1. LaLiS2 (space group R-3m): r²SCAN+rVV10 mass density 2.89 g/cm^3, cohesion energy 4.95 eV/atom